DFT results

r2SCAN+rVV10 predicts that As₃La₆P₂Se [C2/m] has an interband ε2 (0.5 eV) of 0.45, an interband ε2 (0.75 eV) of 0.19, an interband ε2 (1 eV) of 0.17, an interband ε2 (1.25 eV) of 1.0, an interband ε2 (1.5 eV) of 3.7 and an interband ε2 (2 eV) of 7.3.

r2SCAN meta-GGA predicts that B₆CaO₁₈SnSr₆ [R3̄] has an electron density of states mass of 0.68 m_e, an effective density of conduction states at 300 K of 1.4e+19 per cm³, a distance to the next conduction band of 1.71 eV, a hole mass of 19 m_e, a hole density of states mass of 21 m_e and an effective density of valence states at 300 K of 2.4e+21 per cm³.

r2SCAN meta-GGA predicts that Mn₅Si [C2/m] has an electrons per atom (filled shells, Mn 3d) of 5.8, a band centre from the Fermi level (filled shells, Mn 3d) of -2.79 eV, an electrons per atom (filled shells, Si 3p) of 3.4 and a band centre from the Fermi level (filled shells, Si 3p) of -4.30 eV.

r2SCAN meta-GGA gives VPt6Sn [P4/mmm] a states at the Fermi level per eV per atom of its element (V 3d) of 0.80, a states at the Fermi level per eV per atom of its element (Pt 5d) of 0.49, a states at the Fermi level per eV per atom of its element (Sn 5s) of 0.014 and a states at the Fermi level per eV per atom of its element (Sn 5p) of 0.14.